Simulation summary

| crystal | case | functional | remark | result |
|---|---|---|---|---|
| amorphous TeO$_{2}$ with one added Na atom | charge state +1, averaged over the lowest-energy site in each cell | DFT-r2SCAN | this method missed its lab check; a learned potential made the glass | d$_{min}$(Na–X), X = any neighbouring atom 2.25 Å |
| a-InGaZnO$_{4}$ obtained at a quenching rate of 270 K ps⁻¹ | 13 O atoms (those within 4 Å of the defect) at interstitial H (charge -1; as H on metal; nearest metals Zn at 1.6 Å, Zn at 1.8 Å, In at 2.7 Å, Zn at 3.2 Å and Zn at 3.6 Å) | DFT-r2SCAN | not checked against measurements; a learned potential made the glass; the structure isn't a minimum in HSE06; usually not the lowest form at this charge; without the cell's charged background, about 0.2 eV higher per unit of positive charge | average initial-state O 1s BE shift vs. the same atoms in the defect-free cell -0.22 eV |